## the aqueous cleavage of the Si-O bond of Si(OH)3-OH by water (helped by NH3), 3 further explicit waters, etchant at 1 mol/L, associative path
DLPNO-CCSD(T)/CBS//B3LYP-D4 plus ωB97M-V/SMD solvation results
remark: this method missed its lab check; in ωB97M-V/SMD it lies below a neighboring minimum, so is no barrier from that side
ΔG(separated reactants → TS2) at 25 °C (H transfer): 57.6 kJ mol⁻¹
ΔG(TS3, H transfer) vs. separated reactants at 25 °C: 58.2 kJ mol⁻¹

## Si–N scission in SiCN by F⁻(aq) with NH4⁺(aq) (cluster model: Si(CH3)(NH2)2-NHSiH3), 3 extra explicit H2O, [preassociated etchant] = 1 M, associative mechanism
r2SCAN-D4/SMD//B3LYP-D4 results
remark: this method missed its lab check; in ωB97M-V/SMD it lies below a neighboring minimum, so is no barrier from that side
G(TS2, 2 H transfers) − G(separated reactants) at 25 °C: 35.9 kJ mol⁻¹

## the aqueous cleavage of the Sn-O bond of Sn(CH3)2(OH)-OSn(OH)2CH3 (a cluster model of a tin-oxo resist) by H2O2 (keeping its O-O bond), 3 further explicit waters, etchant at 1 mol/L, a path on which the metal first binds the new group
ωB97M-V/C-PCM//B3LYP-D4 results
remark: this method missed its lab check; no saddle was found, so a constrained structure stands in for it; includes the metal's uptake of water; the metal may hold too few waters; forms with a further bridge, which can be much lower, were left out
free energy of the second transition state (Sn–O bond breaking) relative to the isolated reactants at 25 °C: 4.4 kJ mol⁻¹

## the aqueous cleavage of the Si-O bond of Si(OH)3-OC(O)CH3 (a cluster model of deposited SiO2) by water (helped by H3PO4), 3 further explicit waters, etchant at 1 mol/L, associative path
PBE0-D3(BJ)/SMD//B3LYP-D4 results
remark: this method missed its lab check; in ωB97M-V/SMD it lies below a neighboring minimum, so is no barrier from that side
ΔG(separated reactants → TS2) at 25 °C (H transfer): 24.2 kJ mol⁻¹

## aqueous oxidation of the Si-P bond of SiH2(OH)-PH2 (a cluster model of phosphorus-doped silicon) by H2O2, reactants plus 3 explicit H2O, etchant conc. 1 M, multistep oxidative route
r2SCAN-D4/SMD//B3LYP-D4 results
remark: this method missed its lab check; in ωB97M-V/SMD it lies below a neighboring minimum, so is no barrier from that side
G(TS2, 2 H transfers) − G(separated reactants) at 25 °C: 59.0 kJ mol⁻¹

## aqueous-phase rupture of the Si–O linkage by H2O in tin silicate modeled as the cluster SiF3-OSn(OH)3, associative mechanism, in pure water, 3 extra water molecules treated explicitly
LC-ωPBE-D3(BJ)/SMD//B3LYP-D4 results
remark: this method missed its lab check; in ωB97M-V/SMD it lies below a neighboring minimum, so is no barrier from that side; includes the metal's uptake of water; the metal may hold too few waters; forms with a further bridge, which can be much lower, were left out
ΔG(separated reactants → TS2) at 25 °C (H transfer): -27.0 kJ mol⁻¹

## the aqueous oxidation of the Ge-Si bond of Ge(OH)2F-SiH3 (a cluster model of SiGe) by HO2⁻, 3 further explicit waters, etchant at 1 mol/L, multistep oxidation
PBE0-D3(BJ)/SMD//B3LYP-D4 results
remark: this method missed its lab check
Gibbs energy of the second transition state relative to the separated reactants (Si-O forms and Ge-O breaks, 25 °C): 12.9 kJ/mol
Gibbs energy of the third transition state relative to the separated reactants (Ge-O forms, Ge-Si breaks, O-O breaks and H transfer, 25 °C): -2.9 kJ/mol

## reaction in water in which HF, acting with HCl, cleaves the Si–N bond of a Si(CH3)2(NH2)-NHSiH3 cluster used to model SiCN, 3 extra explicit H2O, [preassociated etchant] = 1 M, associative mechanism
r2SCAN-D4/SMD//B3LYP-D4 results
remark: this method missed its lab check; in ωB97M-V/SMD it lies below a neighboring minimum, so is no barrier from that side
ΔG(separated reactants → TS2) at 25 °C (H transfer): -42.8 kJ mol⁻¹